DFT results

* rock-salt-structured MgO with Mg-site Cd substitution (1 in 16 f.u.), stress-free, space group Im-3m: r²SCAN+rVV10 (remark: not checked against measurements) O character of the VBM 0.82, Cd character of the VBM 0.16, fractional contribution of oxygen to the conduction band edge 0.49, fractional contribution of magnesium to the conduction band edge 0.33, fractional contribution of cadmium to the conduction band edge 0.18
* C-doped BaZrO<sub>3</sub> perovskite (1 C replacing Zr per 8 f.u.), SG R3m, σ<sub>ij</sub> = 0: r²SCAN+rVV10 (remark: not checked against measurements; its symmetry isn't settled) O character of the VBM 0.99, fractional contribution of zirconium to the conduction band edge 0.88, fractional contribution of barium to the conduction band edge 0.06, fractional contribution of oxygen to the conduction band edge 0.05
* KNbO<sub>3</sub> in its perovskite form, Cm phase under +2% (110) epitaxial strain: r²SCAN+rVV10 (remark: not checked against measurements; functionals give different space groups; one mode may be slightly unstable) O character of the VBM 1, fractional contribution of niobium to the conduction band edge 0.84, fractional contribution of oxygen to the conduction band edge 0.15
* Zn-doped BaZrO<sub>3</sub> perovskite (1 Zn replacing Ba per 8 f.u.), P1, fully optimized at zero pressure: r²SCAN+rVV10 (remark: not checked against measurements) O character of the VBM 0.99, fractional contribution of zirconium to the conduction band edge 0.80, fractional contribution of oxygen to the conduction band edge 0.09, fractional contribution of barium to the conduction band edge 0.06, fractional contribution of zinc to the conduction band edge 0.05
* (111)-oriented SrTiO<sub>3</sub>/BaZrO<sub>3</sub> perovskite superlattice, layer thicknesses of 2 and 2 cation planes, stress-free P1 structure: r²SCAN+rVV10 (remark: not checked against measurements) O character of the VBM 0.98, fractional contribution of titanium to the conduction band edge 0.81, fractional contribution of zirconium to the conduction band edge 0.11
* Na/F co-doped BaTiO<sub>3</sub> perovskite (1 Na replacing Ba and 1 F replacing O per 8 f.u.), most favorable arrangement found, P1 symmetry, no external stress: r²SCAN+rVV10 (remark: not checked against measurements; functionals give different space groups) O character of the VBM 0.99, fractional contribution of titanium to the conduction band edge 0.93, fractional contribution of oxygen to the conduction band edge 0.06
* B1 MgO in which 2 Mg atoms are replaced by Sc and 2 more by Li, in 16 formula units, minimum-energy configuration among those examined, no residual stress, sp. gr. C2/m: r²SCAN+rVV10 (remark: not checked against measurements) O character of the VBM 0.97, fractional contribution of scandium to the conduction band edge 0.85, fractional contribution of oxygen to the conduction band edge 0.13
* 8-formula-unit perovskite CaTiO<sub>3</sub> cell containing 1 In and 1 Ta in place of Ti atoms, most favorable arrangement found, P1 symmetry, no external stress: r²SCAN+rVV10 (remark: not checked against measurements) O character of the VBM 0.87, In character of the VBM 0.08, fractional contribution of titanium to the conduction band edge 0.84, fractional contribution of tantalum to the conduction band edge 0.11
* 8-formula-unit perovskite CaTiO<sub>3</sub> cell containing 1 Zn and 2 Nb in place of Ti atoms, most favorable arrangement found, P1 symmetry, no external stress: r²SCAN+rVV10 (remark: not checked against measurements) O character of the VBM 0.72, Zn character of the VBM 0.24, fractional contribution of titanium to the conduction band edge 0.72, fractional contribution of niobium to the conduction band edge 0.20, fractional contribution of oxygen to the conduction band edge 0.07
* perovskite BaTiO3 with 1 Zn for Ti and 2 Nb for Ti in 8 formula units, lowest arrangement found, stress-free, space group Cm: r²SCAN+rVV10 (remark: not checked against measurements) O character of the VBM 0.76, Zn character of the VBM 0.18, Ti character of the VBM 0.05, fractional contribution of titanium to the conduction band edge 0.66, fractional contribution of niobium to the conduction band edge 0.22, fractional contribution of oxygen to the conduction band edge 0.11
* Hf-doped SrZrO<sub>3</sub> perovskite (6 Hf replacing Zr per 8 f.u.), single SQS, zero stress, space group P21/m: r²SCAN+rVV10 (remark: not checked against measurements) O character of the VBM 0.94, fractional contribution of hafnium to the conduction band edge 0.44, fractional contribution of zirconium to the conduction band edge 0.40, fractional contribution of strontium to the conduction band edge 0.09, fractional contribution of oxygen to the conduction band edge 0.07
* Hf-doped SrZrO<sub>3</sub> perovskite (4 Hf replacing Zr per 8 f.u.), single SQS, zero stress, space group P-1: r²SCAN+rVV10 (remark: not checked against measurements) O character of the VBM 0.94, fractional contribution of zirconium to the conduction band edge 0.58, fractional contribution of hafnium to the conduction band edge 0.26, fractional contribution of strontium to the conduction band edge 0.09, fractional contribution of oxygen to the conduction band edge 0.07